{"formula": "S2 W1", "case": "knocked-on tungsten atom, 2H, struck atom bonded to 6 S, 150-atom supercell, T = 0 K, r2SCAN+rVV10 lattice, kick direction near 3° off [10-10], 65° from pointing at a bonded neighbour, straight-line path 1.4 Å from the W atom 2.8 Å in front", "xc": "r2SCAN molecular dynamics", "remark": "not checked against measurements; the damage lies in a narrow window, as a stronger kick left none; from the kinematics of one head-on collision with a free atom", "threshold H ion energy for any lasting displacement damage [eV]": 1580, "threshold He ion energy for any lasting displacement damage [eV]": 410, "threshold B ion energy for any lasting displacement damage [eV]": 163, "threshold F ion energy for any lasting displacement damage [eV]": 101, "threshold Ar ion energy for any lasting displacement damage [eV]": 58.3, "threshold As ion energy for any lasting displacement damage [eV]": 41.6}
{"formula": "AlSb", "sg": "F-43m", "case": "recoiling Al atom, bonded to 4 Sb, 144-atom cell at 0 K, kicked along [-1 0.15 0.55], 46° from pointing at a bonded neighbour, on a line that passes 1.2 Å from the Sb atom 5.0 Å ahead", "xc": "r2SCAN molecular dynamics", "remark": "not checked against measurements; from the kinematics of one head-on collision with a free atom", "threshold H ion energy for any lasting displacement damage [eV]": 142, "threshold He ion energy for any lasting displacement damage [eV]": 43.8, "threshold B ion energy for any lasting displacement damage [eV]": 24.1, "threshold F ion energy for any lasting displacement damage [eV]": 20.3, "threshold Ar ion energy for any lasting displacement damage [eV]": 20.5, "threshold As ion energy for any lasting displacement damage [eV]": 25.3}
{"formula": "Ga1 P1", "sg": "F-43m, no. 216", "case": "knocked-on phosphorus atom, [0.17 -1 0.01] recoil in a 144-atom cell at 0 K, 4-fold Ga coordination, launched 48° from the vector to a bonded neighbour, initial line of flight passing 1.6 Å from the Ga atom 4.2 Å ahead", "xc": "r2SCAN molecular dynamics", "remark": "not checked against measurements; from the kinematics of one head-on collision with a free atom", "threshold H ion energy for any lasting displacement damage [eV]": 134, "threshold He ion energy for any lasting displacement damage [eV]": 40.5, "threshold B ion energy for any lasting displacement damage [eV]": 21.4, "threshold F ion energy for any lasting displacement damage [eV]": 17.4, "threshold Ar ion energy for any lasting displacement damage [eV]": 16.7, "threshold As ion energy for any lasting displacement damage [eV]": 19.8}
{"formula": "Mo1 S2", "case": "knocked-on sulfur atom, 2H polytype, 3-fold Mo-coordinated, 150-atom supercell at 0 K, r2SCAN+rVV10 lattice constants, recoil along [-1 0.04 0.96 0.42], 4° from the nearest bond direction, impact parameter 0.2 Å to the Mo atom 2.4 Å ahead", "xc": "r2SCAN molecular dynamics", "remark": "not checked against measurements; from the kinematics of one head-on collision with a free atom", "threshold H ion energy for any lasting displacement damage [eV]": 200, "threshold He ion energy for any lasting displacement damage [eV]": 60.0, "threshold B ion energy for any lasting displacement damage [eV]": 31.4, "threshold F ion energy for any lasting displacement damage [eV]": 25.4, "threshold Ar ion energy for any lasting displacement damage [eV]": 24.0, "threshold As ion energy for any lasting displacement damage [eV]": 28.2}